Calculated properties

1. PdS2 [P-3m1]: optB86b-vdW (remark: doubtful: it includes the strain energy of another functional's geometry) E − E(Pbca) 51.61 meV atom⁻¹
2. rutile TiO₂: DFT (LDA) E − E(Pbca) 9.76 meV atom⁻¹